## KLi3ThO4 (No. 62)
r2SCAN results
density: 4.79 g/cm^3
cohesive energy per atom: 5.07 eV atom⁻¹

## Sr2AlIrS5 (No. 14)
r2SCAN results
density: 4.25 g/cm^3
energy relative to competing phases: 87 meV atom⁻¹

## BiCoMn2O6 (No. 86)
r2SCAN+U+rVV10 results
density: 7.44 g/cm^3
energy relative to competing phases: 61 meV atom⁻¹
Fermi-level density of states: 0.07 per eV per atom

## RuSF2 (No. 11)
r2SCAN+rVV10 results
density: 4.99 g/cm^3
energy relative to competing phases: 168 meV atom⁻¹
cohesive energy per atom: 4.21 eV atom⁻¹
Fermi-level density of states: 0.50 per eV per atom

## Y2Mg3As2P2 (No. 6)
r2SCAN+rVV10 results
density: 3.68 g/cm^3
energy relative to competing phases: 84 meV atom⁻¹
cohesive energy per atom: 4.23 eV atom⁻¹

## Cr2Ru2O11 (No. 155)
r2SCAN+U+rVV10 results
density: 4.16 g/cm^3
energy relative to competing phases: 70 meV atom⁻¹

## KLaSi (No. 62)
r2SCAN results
density: 3.39 g/cm^3
energy relative to competing phases: 219 meV atom⁻¹
cohesive energy per atom: 3.47 eV atom⁻¹

## Th2RuAl3 (P63/mmc)
r2SCAN results
density: 8.82 g/cm^3
energy relative to competing phases: 51 meV atom⁻¹
cohesive energy per atom: 5.36 eV atom⁻¹
Fermi-level density of states: 0.65 per eV per atom